Computed values

r2SCAN+rVV10 predicts that C<sub>6</sub>H<sub>8</sub>Br<sub>2</sub>HgN<sub>2</sub> (P-1, no. 2) has a formation energy per atom of -0.14 eV/atom.